DFT results

[SCAN] HfBi₂Sb (space group Cmc2₁, orthorhombic) (remark: doubtful: it includes the strain energy of another functional's geometry): energy of mixing from HfBi3 and HfSb3 in the Cmcm structure = 4.108 meV/atom